r²SCAN gives P substituting for B in AlB2-type MgB2 (space group P6/mmm) (1 in 48) an a-axis length of 3.082 angstrom, a cell length c of 3.527 angstrom, a ⟨d_NN⟩ (dopant site, 3-fold coordination) of 1.913 angstrom and a change in cell volume per atom of 1.373 %.
r²SCAN predicts that zinc-blende mercuric telluride has an a-axis length of 6.579 angstrom. In experiments on HgTe (F-43m), a = 6.461 Å (zinc-blende).